Simulation summary

| Crystal | Space group | System | Functional | Remark | Result | measured |
|---|---|---|---|---|---|---|
| As₂Cd₂Eu | P3̄m1 | Ba incorporated on the Eu sublattice, 1 out of 6 | GGA-PBEsol | - | N(E) within ~0.4 eV of E_F 0.504 states/eV per atom; spin polarization near E_F 73.54 %; total spin moment m_s of the cell 34.83 μ_B; largest on-site spin moment 6.789 μ_B | - |
| AlGa2PAs2 | P1 | - | GGA-PBE | - | volume 22.9 Å³ per atom | - |
| pyrite-type RuSe₂(001) slab | - | 8.9 Å slab | GGA-PBEsol | - | surface formation energy 1.19 J/m^2 | - |
| B1 CdS(001) slab | - | 10.8 Å slab | HSE | - | IP 5.70 eV | CdS (P63mc): ionisation energy 7.21 eV |
| BaBi₂Ni₂O₈ | R3̄ | - | GGA-PBE | - | theoretical band-gap energy 0.00 eV | - |
| CdSe₄Zn₃ | P4̄3m | Sb incorporated on the Cd sublattice, 1 out of 4 | SevenNet-l3i5 (machine-learned potential) | - | energy of substitution 1.63 eV | - |
| Hg₂S₃SeZn₂ | Pmm2 | - | Stillinger-Weber (force field) | - | volume 23.1 Å³ per atom | - |
| GeSb₂Se₂Te₂ | R3m | atomically thin sheet, 2 layers thick | rev-vdW-DF2 | doubtful: the k-mesh, or the interpolation on it, may be too coarse | WF 4.33 eV | - |